Calculated properties

We ran r²SCAN on the (111) surface of K3TiS3 (space group Cmce) and found that its surface energy is 0.3 J/m2. We ran r²SCAN on the (10-10) face of hexagonal ZrAgZn (space group P63/mmc) and found that its surface energy is 1.8 J/m2. When the (111) surface of CaCl2 (space group Pa-3) is calculated with r²SCAN, the surface energy is 0.3 J/m2. We ran r2SCAN+rVV10 on the (100) surface of Rh5In4Al (space group C2/m) and found that its surface energy is 1.7 J/m2. When the (110) surface of AcAl2 (space group Fd-3m) is calculated with r²SCAN, the surface energy is 1.0 J/m2. When the (0001) face of rhombohedral BaPbTe2 (space group R-3m) is calculated with r²SCAN, the surface energy is 0.3 J/m2. We ran r²SCAN on the (20-21) face of hexagonal CaTe (space group P63/mmc) and found that its surface energy is 0.6 J/m2. When the (010) face of monoclinic CuGaBPO6 (space group Cc) is calculated with r²SCAN (remark: perhaps lowered by a distortion), the surface energy is 1.3 J/m2. We ran r²SCAN on the (110) face of orthorhombic HfPd (space group Cmcm) and found that its surface energy is 1.9 J/m2. When the (112) face of monoclinic Ba4Bi5As2 (space group P2/m) is calculated with r2SCAN+rVV10, the surface energy is 0.5 J/m2. We ran r2SCAN+D4 on the (10-13) face of trigonal CdTe3 (space group P-3m1) (remark: perhaps lowered by a distortion) and found that its surface energy is 0.0 J/m2. When the (011) face of orthorhombic BaPd2Sn (space group Pnma) is calculated with r²SCAN, the surface energy is 0.7 J/m2. We ran r²SCAN on the (105) face of tetragonal TiNbTc (space group I4mm) and found that its surface energy is 2.6 J/m2. We ran r2SCAN+rVV10 on the (111) face of α-PbO2-type SnO2 and found that its surface energy is 1.7 J/m2. We ran r²SCAN on the (10-11) face of hexagonal Sc4AlN3 (space group P63/mmc) and found that its surface energy is 1.6 J/m2. We ran r2SCAN+U on the (20-3) face of monoclinic NiV2O6 (space group C2/m) and found that its surface energy is 0.7 J/m2. When the (001) surface of Mn4H17P9O23 (space group P1) is calculated with r2SCAN+U+rVV10, the surface energy is 0.1 J/m2. When the (010) face of orthorhombic Na2Ti2O5 (space group Ima2) is calculated with r²SCAN, the surface energy is 1.1 J/m2. When the (10-10) face of hexagonal Pb3CuSiSe4Br3 (space group P63) is calculated with r²SCAN, the surface energy is 0.2 J/m2. When the (111) face of tetragonal OsInGa2 (space group P42/mnm) is calculated with r2SCAN+rVV10, the surface energy is 1.4 J/m2. We ran r²SCAN on the (10-10) face of hexagonal TiMoN2 (space group P63/mmc) and found that its surface energy is 1.3 J/m2. We ran r2SCAN+rVV10 on the (101) surface of Ba2RuN4 (space group Pnma) and found that its surface energy is 0.8 J/m2. We ran r2SCAN+rVV10 on the (11-3) surface of (SF6)(F2) (space group C2/c) and found that its surface energy is 0.1 J/m2. When the (01-16) face of trigonal MoB2S4 (space group P3m1) is calculated with r2SCAN+rVV10 (remark: may be polar), the surface energy is 0.9 J/m2. When the (001) face of monoclinic Ni4Pt5 (space group C2/m) is calculated with r²SCAN, the surface energy is 2.1 J/m2. When the (310) surface of Na3Ca2Th3F18 (space group I-43m) is calculated with r2SCAN+rVV10 (remark: perhaps lowered by a distortion), the surface energy is 0.8 J/m2. We ran r²SCAN on the (02-21) face of rhombohedral Cs3Pd2 (space group R-3) (remark: may be polar) and found that its surface energy is 0.1 J/m2. We ran r²SCAN on the (110) face of B2 HfRu and found that its surface energy is 2.5 J/m2. When the (310) face of tetragonal Nb3CN4 (space group P42/n) is calculated with r²SCAN, the surface energy is 0.0 J/m2. When the (30-31) surface of TaPd3 (space group P63/mmc) is calculated with LDA, the surface energy is 2.4 J/m2. We ran r²SCAN on the (11-20) surface of Cu6As (space group P63/m) and found that its surface energy is 1.1 J/m2. We ran r2SCAN+rVV10 on the (0001) face of trigonal BSF (space group P-3m1) and found that its surface energy is 0.1 J/m2.